formula; space group; system; method; remark; formation energy [eV]
rhombohedral Sb2Se3; R-3m; Va_Sb[0], 35-atom host supercell, Se-rich regime; PBE+D3(BJ); -; 1.2
AlInO3; R32; neutral Al-on-In antisite, 40-atom cell, from the pure elements; MACE-MPA-0+D3(BJ) (machine-learned potential); -; -3.3
Sn3SSe5; -; Va_Se[0] (site 2 of 5) in a sheet, supercell size: 27 atoms, reference: pure elements; PBE+D3(BJ); doubtful: it includes the strain energy of another functional's geometry; 1.4
orthorhombic GeTiO4; Cmmm; Li_i[0], supercell size: 24 atoms, reference: pure elements; SCAN; doubtful: it includes the strain energy of another functional's geometry; -1.1